According to DFT-HSE06, Fe on Y's site in cubic Y2O3 (Ia-3) (charge +1, spin 2, on the Y site with 6 O at a mean 2.28 Å, about Ci symmetry, nucleus: Fe with 6 O at 1.94 to 2.26 Å, part of the defect and with the most spin) (remark: transition-metal guests' couplings missed their lab check; the orbital term is left out, and may be large) has an isotropic component of the ⁵⁷Fe A tensor of -12.7 MHz and an anisotropic ⁵⁷Fe hyperfine coupling constant b (A∥ = a + 2b) of 2.71 MHz.